Calculated properties

MoScC$_2$ (space group P6$_3$/mmc, #194), at the lattice parameters of ScCrC$_2$ / PBEsol / nearest-neighbor distance averaged over all atoms 2.066 angstrom / mean Mo-site bond distance (CN = 6) 2.100 angstrom
MnCoNi2 (space group Pmm2), -4.5% biaxial strain in the (001) plane, other dimensions held / PBEsol / nearest-neighbor distance averaged over all atoms 2.355 angstrom / shortest Ni–neighbor distance in the first coordination shell 2.355 angstrom / first-shell Ni bond distance (max.) 2.430 angstrom
Ga$_3$AlO$_6$ (space group Cm, #8) / PBEsol / nearest-neighbor distance averaged over all atoms 1.836 angstrom / length of lattice vector a 12.20 angstrom / unit-cell parameter b 3.025 angstrom / lattice constant c 5.767 angstrom / mean Al-site bond distance (CN = 6) 2.202 angstrom
hafnium zirconate (space group Pc, #7), (001) biaxial strain, ε$_∥$ = +1%, ε$_⊥$ = 0 / PBEsol / nearest-neighbor distance averaged over all atoms 2.070 angstrom / shortest O–neighbor distance in the first coordination shell 2.043 angstrom / first-shell O bond distance (max.) 2.265 angstrom
hafnium titanate (space group Pmmm, #47), shear strain of +4.5% between the [100] and [001] directions / PBEsol / nearest-neighbor distance averaged over all atoms 1.987 angstrom / shortest Hf–neighbor distance in the first coordination shell 2.017 angstrom / first-shell Hf bond distance (max.) 2.082 angstrom
Al$_2$PAs (space group Pm, #6), at the lattice parameters of Ga$_2$PAs / PBEsol / nearest-neighbor distance averaged over all atoms 2.386 angstrom / mean Al-site bond distance (CN = 4) 2.402 angstrom
Ga$_3$InSe$_3$S (space group P3m1, #156), (0001) biaxial strain, ε$_∥$ = +1.6%, ε$_⊥$ = 0 / PBE+D3(BJ) / nearest-neighbor distance averaged over all atoms 2.505 angstrom / shortest Se–neighbor distance in the first coordination shell 2.496 angstrom / first-shell Se bond distance (max.) 2.622 angstrom
W3Mo2N5 (space group Cm), +1% biaxial strain in the (100) plane, other dimensions held / r2SCAN / nearest-neighbor distance averaged over all atoms 2.151 angstrom / shortest N–neighbor distance in the first coordination shell 2.134 angstrom / first-shell N bond distance (max.) 2.305 angstrom
CdSiSeTe$_2$ (space group R3m, #160), (0001) biaxial strain, ε$_∥$ = -3.6%, ε$_⊥$ = 0 / rVV10 / nearest-neighbor distance averaged over all atoms 2.775 angstrom / shortest Se–neighbor distance in the first coordination shell 2.694 angstrom / first-shell Se bond distance (max.) 2.889 angstrom
bismuth(III) oxyiodide, sheet, ε$_{xx}$ = +3%, other strain components zero, x ∥ shortest lattice vector / LDA / nearest-neighbor distance averaged over all atoms 2.658 angstrom / thickness d from the bottommost to the topmost atom 5.946 angstrom / shortest I–neighbor distance in the first coordination shell 3.339 angstrom / first-shell I bond distance (max.) 4.173 angstrom
CsVBr3 (space group P63/mmc), +3% biaxial strain in the (0001) plane, other dimensions held / PBEsol / nearest-neighbor distance averaged over all atoms 2.859 angstrom / shortest V–neighbor distance in the first coordination shell 2.613 angstrom / first-shell V bond distance (max.) 2.613 angstrom
copper metastannate (space group R$\bar{3}$, #148), at the lattice parameters of MnSnO$_3$ / PBE / nearest-neighbor distance averaged over all atoms 2.101 angstrom / mean Cu-site bond distance (CN = 6) 2.206 angstrom
SnSi$_7$C$_8$ (space group Pm, #6), shear strain of +4.5% between the [010] and [001] directions / PBE / nearest-neighbor distance averaged over all atoms 1.899 angstrom / shortest C–neighbor distance in the first coordination shell 1.828 angstrom / first-shell C bond distance (max.) 2.138 angstrom
Al$_2$InP$_3$ (space group P3m1, #156), shear strain of +3.6% between the [0001] and [1$\bar{1}$00] directions / PBE / nearest-neighbor distance averaged over all atoms 2.407 angstrom / shortest In–neighbor distance in the first coordination shell 2.503 angstrom / first-shell In bond distance (max.) 2.572 angstrom
Fe$_2$Sr$_2$OS$_2$F$_2$ (space group I4/mmm, #139), +2% strain along [100], no Poisson relaxation / PBE / nearest-neighbor distance averaged over all atoms 2.365 angstrom / shortest F–neighbor distance in the first coordination shell 2.491 angstrom / first-shell F bond distance (max.) 2.514 angstrom
niobium diboride (space group P6/mmm, #191), at the lattice parameters of VB$_2$ / PBEsol / nearest-neighbor distance averaged over all atoms 1.908 angstrom / mean Nb-site bond distance (CN = 12) 2.280 angstrom
VReSTe3 (space group P3m1), on the lattice of WReSTe3 / PBE+D3(BJ) / nearest-neighbor distance averaged over all atoms 2.587 angstrom / mean V-site bond distance (CN = 6) 2.517 angstrom
Mo$_2$Ta$_2$Ge$_3$Si$_5$ (space group Amm2, #38), at the lattice parameters of V$_2$Mo$_2$Ge$_3$Si$_5$ / r2SCAN / nearest-neighbor distance averaged over all atoms 2.609 angstrom / mean Ta-site bond distance (CN = 10) 2.628 angstrom
Nb$_3$Ta$_2$HfC$_6$ (space group Cm, #8), (100) biaxial strain, ε$_∥$ = +3%, ε$_⊥$ = 0 / PBEsol / nearest-neighbor distance averaged over all atoms 2.261 angstrom / shortest Ta–neighbor distance in the first coordination shell 2.245 angstrom / first-shell Ta bond distance (max.) 2.289 angstrom
NiCu$_2$PtSi$_4$ (space group Pm, #6), at the lattice parameters of PtPd$_2$NiSi$_4$ / PBE / nearest-neighbor distance averaged over all atoms 2.393 angstrom / mean Cu-site bond distance (CN = 10) 2.639 angstrom
NiO, sheet / PBE / nearest-neighbor distance averaged over all atoms 1.915 angstrom / thickness d from the bottommost to the topmost atom 0.000 angstrom / length of lattice vector a 2.708 angstrom / mean Ni-site bond distance (CN = 4) 1.915 angstrom
beta-trisilicon tetranitride (space group P6$_3$/m, #176), shear strain of +1.5% between the [1$\bar{1}$00] and [11$\bar{2}$0] directions / PBE / nearest-neighbor distance averaged over all atoms 1.744 angstrom / shortest N–neighbor distance in the first coordination shell 1.740 angstrom / first-shell N bond distance (max.) 1.751 angstrom
AlGaSb$_2$ (space group Pmc2$_1$, #26), shear strain of +1.8% between the [100] and [010] directions / PBE / nearest-neighbor distance averaged over all atoms 2.686 angstrom / shortest Al–neighbor distance in the first coordination shell 2.686 angstrom / first-shell Al bond distance (max.) 2.705 angstrom
RuMoSr$_2$Ba$_2$O$_8$ (space group Amm2, #38), (001) biaxial strain, ε$_∥$ = +2%, ε$_⊥$ = 0 / PBE / nearest-neighbor distance averaged over all atoms 2.190 angstrom / shortest Mo–neighbor distance in the first coordination shell 1.960 angstrom / first-shell Mo bond distance (max.) 2.053 angstrom
PbLi$_3$ (space group Fm$\bar{3}$m, #225), at the lattice parameters of Li$_3$Au / PBEsol (remark: doubtful) / nearest-neighbor distance averaged over all atoms 2.689 angstrom / mean Pb-site bond distance (CN = 8) 2.689 angstrom
La4Ni3O10 (space group I4/mmm), +1.5% uniaxial strain along [001], other dimensions held / PBEsol / nearest-neighbor distance averaged over all atoms 2.077 angstrom / shortest O–neighbor distance in the first coordination shell 1.900 angstrom / first-shell O bond distance (max.) 2.122 angstrom
Ag$_3$Ta (space group Pm$\bar{3}$m, #221), +3% strain along [111], no Poisson relaxation / PBE / nearest-neighbor distance averaged over all atoms 2.944 angstrom / shortest Ag–neighbor distance in the first coordination shell 2.944 angstrom / first-shell Ag bond distance (max.) 3.003 angstrom
Nb$_3$Ta$_2$C$_5$ (space group Amm2, #38), at the lattice parameters of Ta$_2$Nb$_3$N$_5$ / PBE / nearest-neighbor distance averaged over all atoms 2.232 angstrom / mean C-site bond distance (CN = 6) 2.236 angstrom
Al$_5$InP$_6$ (space group P3m1, #156), at the lattice parameters of InAl$_5$As$_6$ / PBEsol / nearest-neighbor distance averaged over all atoms 2.463 angstrom / mean P-site bond distance (CN = 4) 2.490 angstrom
germanium(IV) oxide (space group P4$_2$/mnm, #136), at the lattice parameters of TiO$_2$ / PBE / nearest-neighbor distance averaged over all atoms 1.934 angstrom / mean Ge-site bond distance (CN = 6) 1.971 angstrom
manganese disulphide, sheet / LDA (remark: not the ground state) / nearest-neighbor distance averaged over all atoms 2.266 angstrom / thickness d from the bottommost to the topmost atom 2.749 angstrom / length of lattice vector a 3.120 angstrom / mean Mn-site bond distance (CN = 6) 2.266 angstrom
anatase hafnium(IV) oxide, shear strain of +2.4% between the [110] and [001] directions / PBEsol / nearest-neighbor distance averaged over all atoms 2.047 angstrom / shortest O–neighbor distance in the first coordination shell 2.047 angstrom / first-shell O bond distance (max.) 2.117 angstrom